DFT results

RbCsH₂BrCl₃ (C2)
functional: HSE06
B0: 10 GPa

VRuIrGa (F-43m)
functional: PBEsol
B0: 263 GPa

Al₁₀As₅P₃Sb₂ (Pm)
functional: PET-OMat-S (machine-learned potential)
B0: 70 GPa

Co₅Rh₃Ru₂ (P3m1)
functional: PET-OMat-S (machine-learned potential)
B0: 199 GPa